crystal  symmetry  method  result
Pb$_2$MgEu  P4/mmm, #123  r2SCAN meta-GGA  unscreened plasma energy of free electrons 4.66 eV; least unscreened plasma energy over polarisations 4.61 eV; lowest plasmon 12.03 eV; plasmonic quality −ε1/ε2 at 633 nm 1.1; sunlight absorbed by an opaque piece 27 %; daylight through a 10 nm film 32 %
GaAu$_6$Ba$_2$Si$_2$  R$\bar{3}$m, #166  r2SCAN meta-GGA  unscreened plasma energy of free electrons 3.26 eV; least unscreened plasma energy over polarisations 3.08 eV; lowest plasmon 10.22 eV; plasmonic quality −ε1/ε2 at 633 nm 0.17; sunlight absorbed by an opaque piece 44 %; daylight through a 10 nm film 33 %
Ir$_2$Ni$_3$B$_2$  C2/m, #12  r2SCAN meta-GGA  unscreened plasma energy of free electrons 4.09 eV; least unscreened plasma energy over polarisations 3.42 eV; lowest plasmon 23.57 eV; plasmonic quality −ε1/ε2 at 633 nm 0.32; sunlight absorbed by an opaque piece 37 %; daylight through a 10 nm film 27 %
RuIrGaAl  F-43m  r2SCAN meta-GGA  unscreened plasma energy of free electrons 6.62 eV; lowest plasmon 19.98 eV; sunlight absorbed by an opaque piece 43 %; daylight through a 10 nm film 41 %; mean interband ε2 from 800 to 2500 nm 6.2
AlNb$_4$C$_3$ MAX phase  -  r2SCAN meta-GGA  unscreened plasma energy of free electrons 3.06 eV; least unscreened plasma energy over polarisations 2.14 eV; lowest plasmon 22.31 eV; sunlight absorbed by an opaque piece 45 %; daylight through a 10 nm film 15 %; width of hyperbolic range 0.00 eV
Co4TmB  P6/mmm, hexagonal  r2SCAN meta-GGA  unscreened plasma energy of free electrons 3.41 eV; least unscreened plasma energy over polarisations 2.87 eV; lowest plasmon 16.08 eV; plasmonic quality −ε1/ε2 at 633 nm 0.25; sunlight absorbed by an opaque piece 38 %; daylight through a 10 nm film 22 %
Sn4SbTeSe2  P2/m  r2SCAN+rVV10  unscreened plasma energy of free electrons 4.20 eV; least unscreened plasma energy over polarisations 4.06 eV; lowest plasmon 15.18 eV; plasmonic quality −ε1/ε2 at 633 nm 0.32; sunlight absorbed by an opaque piece 34 %; daylight through a 10 nm film 11 %
Al$_5$RhMg  P4/mmm, #123  r2SCAN meta-GGA  unscreened plasma energy of free electrons 5.28 eV; lowest plasmon 16.13 eV; plasmonic quality −ε1/ε2 at 633 nm 0.37; sunlight absorbed by an opaque piece 32 %; daylight through a 10 nm film 14 %; width of hyperbolic range 0.00 eV
Sc$_4$Ca$_2$As$_3$O$_2$  I4/mmm, #139  r2SCAN meta-GGA  unscreened plasma energy of free electrons 2.61 eV; least unscreened plasma energy over polarisations 0.81 eV; lowest plasmon 9.21 eV; sunlight absorbed by an opaque piece 67 %; daylight through a 10 nm film 69 %; width of hyperbolic range 0.12 eV
hexagonal Mo$_5$Si$_3$  -  r2SCAN meta-GGA  unscreened plasma energy of free electrons 3.31 eV; least unscreened plasma energy over polarisations 2.85 eV; sunlight absorbed by an opaque piece 40 %; daylight through a 10 nm film 21 %; mean interband ε2 from 800 to 2500 nm 50
ZnRh$_4$Hf$_2$Sc  R$\bar{3}$m, #166  r2SCAN meta-GGA  unscreened plasma energy of free electrons 4.26 eV; lowest plasmon 12.52 eV; sunlight absorbed by an opaque piece 48 %; daylight through a 10 nm film 37 %; width of hyperbolic range 0.00 eV; mean interband ε2 from 800 to 2500 nm 29
Sn$_3$Au$_2$Sr$_3$  Cmcm, #63  r2SCAN meta-GGA  unscreened plasma energy of free electrons 3.02 eV; least unscreened plasma energy over polarisations 2.49 eV; lowest plasmon 11.69 eV; sunlight absorbed by an opaque piece 51 %; daylight through a 10 nm film 25 %; width of hyperbolic range 0.00 eV
Ag$_5$As  Amm2, #38  r2SCAN meta-GGA  unscreened plasma energy of free electrons 5.76 eV; least unscreened plasma energy over polarisations 5.25 eV; plasmonic quality −ε1/ε2 at 633 nm 0.82; sunlight absorbed by an opaque piece 29 %; daylight through a 10 nm film 26 %; width of hyperbolic range 0.00 eV
GaAuPd$_2$  Fmmm, #69  r2SCAN meta-GGA  unscreened plasma energy of free electrons 2.99 eV; least unscreened plasma energy over polarisations 2.49 eV; plasmonic quality −ε1/ε2 at 633 nm 0.24; sunlight absorbed by an opaque piece 37 %; daylight through a 10 nm film 20 %; width of hyperbolic range 0.00 eV
VTi$_3$N$_4$  Pm$\bar{3}$m, #221  r2SCAN meta-GGA  unscreened plasma energy of free electrons 3.57 eV; lowest plasmon 12.38 eV; plasmonic quality −ε1/ε2 at 633 nm 0.82; sunlight absorbed by an opaque piece 36 %; daylight through a 10 nm film 43 %; mean interband ε2 from 800 to 2500 nm 45
AuCuPd$_2$  P4/mmm, #123  r2SCAN meta-GGA  unscreened plasma energy of free electrons 6.38 eV; least unscreened plasma energy over polarisations 5.87 eV; plasmonic quality −ε1/ε2 at 633 nm 0.58; sunlight absorbed by an opaque piece 34 %; daylight through a 10 nm film 30 %; width of hyperbolic range 0.00 eV
Mo12PtGe3  Pmmm  r2SCAN meta-GGA  unscreened plasma energy of free electrons 3.82 eV; least unscreened plasma energy over polarisations 2.84 eV; lowest plasmon 23.47 eV; plasmonic quality −ε1/ε2 at 633 nm 0.01; sunlight absorbed by an opaque piece 35 %; daylight through a 10 nm film 12 %
InCuPd$_2$  P4/mmm, #123  r2SCAN meta-GGA  unscreened plasma energy of free electrons 5.11 eV; least unscreened plasma energy over polarisations 4.46 eV; plasmonic quality −ε1/ε2 at 633 nm 0.47; sunlight absorbed by an opaque piece 33 %; daylight through a 10 nm film 28 %; width of hyperbolic range 0.00 eV
IrYB$_4$  Pbam, #55  r2SCAN meta-GGA  unscreened plasma energy of free electrons 3.17 eV; least unscreened plasma energy over polarisations 2.40 eV; lowest plasmon 20.81 eV; sunlight absorbed by an opaque piece 56 %; daylight through a 10 nm film 39 %; width of hyperbolic range 0.00 eV
Ir$_6$WMg$_5$  Immm, #71  r2SCAN meta-GGA  unscreened plasma energy of free electrons 4.91 eV; least unscreened plasma energy over polarisations 4.36 eV; lowest plasmon 18.81 eV; sunlight absorbed by an opaque piece 42 %; daylight through a 10 nm film 20 %; width of hyperbolic range 0.00 eV
Zn$_4$Zr$_3$Se  I4/mcm, #140  r2SCAN meta-GGA  unscreened plasma energy of free electrons 3.28 eV; least unscreened plasma energy over polarisations 2.98 eV; lowest plasmon 15.57 eV; plasmonic quality −ε1/ε2 at 633 nm 0.06; sunlight absorbed by an opaque piece 42 %; daylight through a 10 nm film 23 %
GaInAgMg  R3m, #160  r2SCAN meta-GGA  unscreened plasma energy of free electrons 6.23 eV; least unscreened plasma energy over polarisations 5.20 eV; lowest plasmon 11.56 eV; plasmonic quality −ε1/ε2 at 633 nm 0.18; sunlight absorbed by an opaque piece 31 %; daylight through a 10 nm film 13 %
Mg3WN3  Cmcm  r2SCAN meta-GGA  unscreened plasma energy of free electrons 2.50 eV; least unscreened plasma energy over polarisations 0.35 eV; lowest plasmon 15.04 eV; interband onset 0.72 eV; sunlight absorbed by an opaque piece 64 %; daylight through a 10 nm film 48 %
SnZn$_2$SrGe  I4mm, #107  r2SCAN meta-GGA  unscreened plasma energy of free electrons 3.74 eV; least unscreened plasma energy over polarisations 2.89 eV; lowest plasmon 12.92 eV; sunlight absorbed by an opaque piece 46 %; daylight through a 10 nm film 18 %; width of hyperbolic range 0.00 eV